DFT results

Within DFT (r2SCAN), Mo-for-Co substitution at the Σ11 (113)[1-10] symmetric tilt grain boundary in cubic fluorite-type CoSi₂ (one solute per 0.94 nm² of GB, occupying the Co site that is most compressed) (remark: not checked against measurements; the solute relaxes over 1 Å off that site) is found to have a segregation energy from substitutional solution in the CoSi₂ bulk (negative when the solute is bound) of -0.17 eV.